First-principles data

Formula  Symmetry  System  Functional  Remark  Result
monoclinic Cu₁₆Al₁₆Si₄O₄₁  Cm, No. 8  -  r2SCAN+U+rVV10  -  E_form -2.4 eV/atom
CsCuHfSe3  Cmcm  -  the study of doping limits (r2SCAN, against HSE06's band edges)  -  CBM energy minus n-type Fermi-level pinning energy 0.33 eV
Y2CoCuSn2  P21/m  (101) surface  r²SCAN  -  r2SCAN energy change on adsorption of NH₃ without dissociation -1.14 eV
monoclinic Ti₅O₆  Cc, No. 9  -  r2SCAN+U  the magnetic order is undecided  net magnetization 0.2 μB per atom
orthorhombic AgHg₂CdInTeS₄  C222₁, No. 20  -  r2SCAN+rVV10  -  net magnetization 0.0 μB per atom
rhombohedral Gd₂Th₂UO₁₀(011̄8)  R3̄m, No. 166  -  r²SCAN  -  γ_surf 1.0 J m-2
monoclinic LiCa₂IBr₂ClF  P2₁/m, No. 11  -  r2SCAN+rVV10  -  average volume per atom 27 Å3/atom
cubic Ag₆Al₈S₁₅  F23, No. 196  -  HSE06  -  calculated E_g (direct) 2.51 eV
tetragonal BaTh₃RuS₃  P4/mmm, No. 123  -  r2SCAN+rVV10  -  E_form -1.6 eV/atom
orthorhombic La₆Zn₂O₆Te₂Se₃  Imm2, No. 44  -  r²SCAN  -  K_0 71 GPa
orthorhombic Fe₂Ga  Pnma, No. 62  -  r²SCAN  -  density 8.02 g/cc; E_compound − E_competing phases 20 meV atom⁻¹; cohesive energy (E_coh) 4.16 eV/atom; total DOS at the Fermi energy 0.36 per eV per atom
orthorhombic CdZn₂Sn₃N₆  Pna2₁, No. 33  -  HSE06  -  calculated band gap 1.2 eV
Sc2V4O9  P-3c1  (01-12) surface  r²SCAN  -  r2SCAN energy change on adsorption of H₂ without dissociation -0.26 eV
rhombohedral LaInBiN  R3m, No. 160  -  HSE06  -  calculated E_g (direct) 0.92 eV; calculated E_g (with SOC) 0.36 eV; density 7.62 g/cc; E_compound − E_competing phases 45 meV atom⁻¹
orthorhombic Cs₆Ag₃Ta₂SbTe₈Se₄  Fddd, No. 70  -  HSE06  -  calculated E_g (direct) 0.71 eV; calculated E_g (with SOC) 0.67 eV
hexagonal InNb₈P₄Se₈  P6̄m2, No. 187  -  r2SCAN+rVV10  -  density 6.14 g/cc; cohesive energy (E_coh) 5.39 eV/atom; total DOS at the Fermi energy 0.359 per eV per atom
pseudobrookite Sc₂TiO₅  -  -  HSE06  -  average volume per atom 12 Å3/atom
cubic Mo₃Pd₂₅In₄  Fm3̄m, No. 225  compare: mixture  PBEsol against the same mixture relaxed again  -  PBEsol energy relative to the mixture of competing phases 53 meV atom⁻¹
La3SnC  Pm-3m  (100) surface  r²SCAN  -  γ_surf 0.8 J m-2
tetragonal Al₂SbAs  P4̄m2, No. 115  -  HSE06  -  calculated band gap 1.3 eV
tetragonal MoCrAl₃Si  P4mm, No. 99  -  r²SCAN  -  E_form -0.2 eV/atom
rhombohedral MgAl₂MoTe₂S₄  R3m, No. 160  -  r2SCAN+rVV10  -  average volume per atom 22 Å3/atom
Ca3Mg3TlIn2Si3SbAs2  P31m  -  r²SCAN  -  average volume per atom 25 Å3/atom
monoclinic HfZr₃I₄F₁₂  C2/m, No. 12  -  r²SCAN  -  shear modulus G 17 GPa; Young's modulus 43 GPa